DFT results

With PBE+D3(BJ), we obtain for monoclinic Sn3S5Se [Cm] (shear strain of +0.75% between the [100] and [010] directions) (remark: doubtful) an electron effective mass of 0.37 m₀. With GGA-PBE, we obtain for a freestanding sheet of bismuth trisulfide (Bi2S3) (lattice fixed to that of Bi2Se3) an electron effective mass of 0.15 m₀.